| crystal | space group | case | method | result | experiment |
|---|---|---|---|---|---|
| Ru<sub>2</sub>Ni<sub>3</sub>Al<sub>3</sub>Si<sub>2</sub> | Amm2 | - | r²SCAN | a 2.922 Å; unit-cell parameter b 4.041 Å; c lattice constant 20.28 Å; volumetric mass density 7.145 g/cc; mean nearest-neighbour distance 2.444 Å; shortest Al nearest-neighbour distance 2.494 Å | - |
| RbAgSiCl<sub>6</sub> | P312 | at 1 GPa | HSE | a 6.658 Å; c lattice constant 6.615 Å; volumetric mass density 2.838 g/cc; mean nearest-neighbour distance 2.381 Å; shortest Si nearest-neighbour distance 2.210 Å; longest center-to-vertex distance in the Si coordination polyhedron 2.210 Å | - |
| Li<sub>2</sub>AgAsSeS<sub>3</sub> | Cm | +1.2% biaxial strain in the (100) plane | HSE | a 8.127 Å; unit-cell parameter b 8.179 Å; c lattice constant 6.716 Å; volumetric mass density 3.499 g/cc; mean nearest-neighbour distance 2.310 Å; shortest Ag nearest-neighbour distance 2.591 Å | - |
| B20 PtAl | - | - | r²SCAN | a 4.878 Å; volumetric mass density 12.71 g/cc; mean nearest-neighbour distance 2.603 Å; shortest Pt nearest-neighbour distance 2.603 Å; longest center-to-vertex distance in the Pt coordination polyhedron 2.625 Å | a = 4.855 Å (B20), density 12.8 g/cm³ (X-ray) |
| In<sub>12</sub>C<sub>2</sub>P<sub>3</sub>N | P1 | +2.4% biaxial strain in the (001) plane | r²SCAN | a 6.504 Å; unit-cell parameter b 7.620 Å; c lattice constant 8.057 Å; volumetric mass density 6.596 g/cc; mean nearest-neighbour distance 2.467 Å; shortest N nearest-neighbour distance 2.368 Å | - |
| V<sub>3</sub>Mo<sub>13</sub> | Amm2 | - | r²SCAN | a 8.791 Å; unit-cell parameter b 6.241 Å; c lattice constant 8.849 Å; volumetric mass density 9.578 g/cc; mean nearest-neighbour distance 2.680 Å | - |
| Zr<sub>2</sub>NbSb | P4/mmm | - | r²SCAN | a 3.669 Å; c lattice constant 6.279 Å; volumetric mass density 7.801 g/cc; mean nearest-neighbour distance 3.028 Å | - |
| SrV2MoO8 | C2/m | -1.5% biaxial strain in the (010) plane | r²SCAN | a 9.461 Å; unit-cell parameter b 5.632 Å; c lattice constant 6.657 Å; volumetric mass density 3.871 g/cc; mean nearest-neighbour distance 1.799 Å; shortest Mo nearest-neighbour distance 1.945 Å | - |
| WTi<sub>2</sub>Si<sub>3</sub> | Amm2 | - | r²SCAN | a 3.464 Å; unit-cell parameter b 3.934 Å; c lattice constant 12.60 Å; volumetric mass density 7.034 g/cc; mean nearest-neighbour distance 2.618 Å | - |
| monoclinic Ba<sub>2</sub>BiTaO<sub>6</sub> | - | -1% uniaxial strain along [100] | GGA-PBEsol | a 10.29 Å; unit-cell parameter b 6.020 Å; c lattice constant 6.078 Å; volumetric mass density 8.164 g/cc; mean nearest-neighbour distance 2.160 Å; shortest O nearest-neighbour distance 1.992 Å | - |
| Mg<sub>4</sub>CuPdGe<sub>2</sub> | P-6m2 | +1% uniaxial strain along [1-100] | r²SCAN | a 4.359 Å; c lattice constant 8.679 Å; volumetric mass density 4.835 g/cc; mean nearest-neighbour distance 2.683 Å; shortest Pd nearest-neighbour distance 2.503 Å; longest center-to-vertex distance in the Pd coordination polyhedron 2.514 Å | - |
| Ga2Al4P3As3 | Pm | -1% biaxial strain in the (001) plane | r²SCAN | a 6.752 Å; unit-cell parameter b 3.899 Å; c lattice constant 9.693 Å; volumetric mass density 3.678 g/cc; mean nearest-neighbour distance 2.378 Å; shortest Al nearest-neighbour distance 2.356 Å | - |